First-principles data

PET-OMat-S (machine-learned potential) gives PtZn2Ge (space group P63/mmc) (+1.5% biaxial strain in the (0001) plane) an energy relative to the unstrained cell of 5.510 meV/atom and a mean in-plane stress, positive in tension of 3.438 GPa.
MACE-MPA-0 (machine-learned potential) predicts that cubic Co4IrTa (space group F-43m) (biaxially strained by +1.5% in the (001) plane) has an energy relative to the unstrained cell of 6.773 meV/atom and a mean in-plane stress, positive in tension of 5.681 GPa.
MACE-MPA-0 (machine-learned potential) predicts that tetragonal NiPt2Fe (space group P4/mmm) (+6.75% shear, axes [110] and [001]) has an energy relative to the unstrained cell of 22.44 meV/atom and a shear stress of 7.753 GPa.
MACE-MPA-0 (machine-learned potential) gives tetragonal Bi2O2Te (space group I4/mmm) (+1.5% shear, axes [100] and [001]) an energy relative to the unstrained cell of 0.357 meV/atom and a shear stress of 0.370 GPa.
r2SCAN predicts that monoclinic Zn4SiGe3O12 (space group Cm) (+3% (010) biaxial strain, out-of-plane dimension fixed) has an energy relative to the unstrained cell of 6.152 meV/atom and a mean in-plane stress, positive in tension of 2.525 GPa.
TM gives rhombohedral MgGeN2 (space group R-3m) (uniaxial strain ε = +0.5% along [1-100]) an energy relative to the unstrained cell of 1.216 meV/atom and a uniaxial stress, positive in tension of 1.793 GPa.
PET-OMat-S (machine-learned potential) gives Ti3VO8 (space group C222) (-2.25% biaxial strain in the (100) plane, other dimensions held) an energy relative to the unstrained cell of 13.96 meV/atom and a mean in-plane stress, positive in tension of -8.915 GPa.
SevenNet-0 (machine-learned potential) gives tetragonal Al4In2CdLa (space group P4/mmm) (uniaxial strain ε = -1.5% along [110]) (remark: doubtful: it relaxed to a cell whose proportions differ from the given one's by over 8%) an energy relative to the unstrained cell of -1.109 meV/atom and a uniaxial stress, positive in tension of 0.949 GPa.
EAM (force field) predicts that orthorhombic Cu3Pd2Co2 (space group Imm2) (uniaxial strain ε = +1% along [100]) has an energy relative to the unstrained cell of 0.409 meV/atom and a uniaxial stress, positive in tension of 1.014 GPa.
vdW-DF2 predicts that tetragonal ZnSc2Sb4 (space group P-4m2) (biaxially strained by +0.8% in the (001) plane) (remark: doubtful) has an energy relative to the unstrained cell of 0.863 meV/atom.
r2SCAN predicts that an ultrathin sheet of Ti2ZrHfSe8 (uniaxial strain of +0.5% in the sheet plane, transverse to the shortest primitive vector) has an energy relative to the unstrained cell of 0.169 meV/atom and a uniaxial stress, positive in tension of 0.355 N/m.
SevenNet-l3i5 (machine-learned potential) gives rhombohedral NbFeBiSrO6 (space group R3) (biaxially strained by -1.5% in the (0001) plane) an energy relative to the unstrained cell of 4.028 meV/atom and a mean in-plane stress, positive in tension of -3.116 GPa.
SevenNet-l3i5 (machine-learned potential) predicts that orthorhombic Pt7Mn (space group Cmmm) (biaxially strained by -1.5% in the (001) plane) has an energy relative to the unstrained cell of 5.276 meV/atom and a mean in-plane stress, positive in tension of -3.831 GPa.
PET-OMat-S (machine-learned potential) gives Ti4Mn3Ru (space group Pmmm) (-1.6% biaxial strain in the (001) plane) an energy relative to the unstrained cell of 5.791 meV/atom and a mean in-plane stress, positive in tension of -4.345 GPa.
spline MEAM (force field) gives beta-W (-1.5% axial strain along [110] at fixed cross-section) an energy relative to the unstrained cell of 5.673 meV/atom and a uniaxial stress, positive in tension of -7.671 GPa.
MACE-MPA-0+D3(BJ) (machine-learned potential) gives B-Ta2O5 (space group C2/c) (+0.5% biaxial strain in the (001) plane) an energy relative to the unstrained cell of 0.502 meV/atom and a mean in-plane stress, positive in tension of 1.318 GPa.
rev-vdW-DF2 predicts that trigonal Ga2TeS (space group P-3m1) (uniaxial strain ε = -1.6% along [1-100]) has an energy relative to the unstrained cell of 1.511 meV/atom and a uniaxial stress, positive in tension of -1.164 GPa.
PBEsol gives Rb2KAu3Bi2 (space group R-3m) (+1.5% shear strain between [0001] and [11-20]) an energy relative to the unstrained cell of 0.179 meV/atom and a shear stress of 0.117 GPa.
PET-OMat-S (machine-learned potential) gives triclinic Sn3Ba8GeP8 (space group P1) (biaxially strained by -2.4% in the (001) plane) an energy relative to the unstrained cell of 8.144 meV/atom and a mean in-plane stress, positive in tension of -1.783 GPa.
MACE-MPA-0 (machine-learned potential) gives trigonal TiTa2SiC4 (space group P3m1) (biaxially strained by +1% in the (10-10) plane) an energy relative to the unstrained cell of 1.982 meV/atom and a mean in-plane stress, positive in tension of 2.451 GPa.
LDA predicts that trigonal PbBeNa2P2 (space group P3m1) (biaxially strained by -2% in the (0001) plane) has an energy relative to the unstrained cell of 7.703 meV/atom and a mean in-plane stress, positive in tension of -3.070 GPa.
PET-OMAD-S (machine-learned potential) gives tetragonal SnPtRhSc (space group I-4m2) (+4.5% (110) biaxial strain, out-of-plane dimension fixed) an energy relative to the unstrained cell of 68.22 meV/atom and a mean in-plane stress, positive in tension of 13.18 GPa.
r2SCAN gives orthorhombic Bi2Fr9Sb (space group Immm) (biaxially strained by -0.75% in the (010) plane) an energy relative to the unstrained cell of 0.111 meV/atom and a mean in-plane stress, positive in tension of -0.044 GPa.
r2SCAN+D3(BJ) gives rhombohedral Sb4SSe3Te2 (space group R3m) (-3% (0001) biaxial strain, out-of-plane dimension fixed) an energy relative to the unstrained cell of 19.71 meV/atom and a mean in-plane stress, positive in tension of -3.928 GPa.